DFT results

| compound | symmetry | method | free-ion μ_eff of the f ion at room temperature [μB] |
|---|---|---|---|
| Rh2Nd3Ge2 | Pbcm | the free ion's multiplets | 3.7 |
| NiNd2Sb4 | P-4m2 | the free ion's multiplets | 3.7 |